With TM, we obtain for Cd substituting for Al (next to 6 Al, 6 Cu and 2 Ni) in Ir2NiCu2Al5 [Amm2] (1 in 20) an electronic DOS in a window of about ±0.4 eV centered on the Fermi energy of 0.277 states/eV per atom.

With PBEsol+SOC, we obtain for MnAl2Ga [P42/mnm] an electronic DOS in a window of about ±0.4 eV centered on the Fermi energy of 0.387 states/eV per atom, a largest single-site spin moment (m_max) of 0.959 μB and a maximum absolute site-resolved orbital moment m_orb of 0.010 μB.

Calculations on SrCaRu2Pb4O12 [P-1] with mBEEF yield an electronic DOS in a window of about ±0.4 eV centered on the Fermi energy of 0.222 states/eV per atom, a spin polarisation of the electronic states near the Fermi level of 65.07 % and a largest single-site spin moment (m_max) of 1.611 μB.

With LAK, we obtain for the neutral V_Sn defect in Pd9AuSn2 [P4/mmm] (24 atoms per supercell) an electronic DOS in a window of about ±0.4 eV centered on the Fermi energy of 0.833 states/eV per atom.

Calculations on BaCaLaN2 [P2/m] with rev-vdW-DF2 yield an electronic DOS in a window of about ±0.4 eV centered on the Fermi energy of 0.309 states/eV per atom and an excess enthalpy over a mechanical mixture of R-3m Ca2LaN2 and R-3m Ba2LaN2 of 10.46 meV/atom.

Calculations on the Zn_Co defect in CoNi2AuN [P4/mmm] (1 of 6 replaced) with DFT-r2SCAN yield an electronic DOS in a window of about ±0.4 eV centered on the Fermi energy of 0.669 states/eV per atom, a spin polarisation of the electronic states near the Fermi level of -43.48 %, a total spin moment per cell of 11.1 μB and a largest single-site spin moment (m_max) of 1.796 μB.

Calculations on the Be_Mn defect in Cu3Au-type MnNi3 (1 of 8 replaced) with DFT-PBEsol yield an electronic DOS in a window of about ±0.4 eV centered on the Fermi energy of 1.132 states/eV per atom, a spin polarisation of the electronic states near the Fermi level of 14.40 %, a total spin moment per cell of 32.26 μB and a largest single-site spin moment (m_max) of 3.071 μB.

With DFT-r2SCAN, we obtain for In substituting for Ag in UAgCu4 [F-43m] (25% In) (remark: not the ground state; doubtful: the cell isn't fully relaxed) an electronic DOS in a window of about ±0.4 eV centered on the Fermi energy of 0.714 states/eV per atom, a spin polarisation of the electronic states near the Fermi level of 45.14 %, a total spin moment per cell of 9.078 μB and a largest single-site spin moment (m_max) of 2.333 μB.

With DFT-HSE06, we obtain for the neutral V_Si defect in Zr4SiC2 [P21/m] (28 atoms per supercell) an electronic DOS in a window of about ±0.4 eV centered on the Fermi energy of 0.416 states/eV per atom.

Calculations on the Mo_V defect in V2PtSi2 [P4/mbm] (1 of 12 replaced) with DFT-r2SCAN yield an electronic DOS in a window of about ±0.4 eV centered on the Fermi energy of 0.693 states/eV per atom.

Calculations on LiGe2As3 [Imm2] with DFT (LDA) yield an electronic DOS in a window of about ±0.4 eV centered on the Fermi energy of 0.120 states/eV per atom.

With DFT-r2SCAN, we obtain for Ta2WMoS8 [Imm2] an electronic DOS in a window of about ±0.4 eV centered on the Fermi energy of 0.335 states/eV per atom.

With BEEF-vdW, we obtain for the neutral V_Y defect in YRhPt [Imma] (36 atoms per supercell) an electronic DOS in a window of about ±0.4 eV centered on the Fermi energy of 0.745 states/eV per atom.

With DFT-PBEsol, we obtain for the Cd_Au defect in Ca2Pd3AuSi4 [P-4m2] (1 of 4 replaced) an electronic DOS in a window of about ±0.4 eV centered on the Fermi energy of 0.456 states/eV per atom.

Calculations on LaYOs4 [F-43m] with DFT-r2SCAN yield an electronic DOS in a window of about ±0.4 eV centered on the Fermi energy of 1.040 states/eV per atom.

With DFT-HSE06, we obtain for the neutral V_Mo defect in HfMoGa6 [P4/mmm] (32 atoms per supercell) (remark: doubtful: the average over energy may be far from the value at the Fermi level itself, and can even change the other way) an electronic DOS in a window of about ±0.4 eV centered on the Fermi energy of 0.215 states/eV per atom.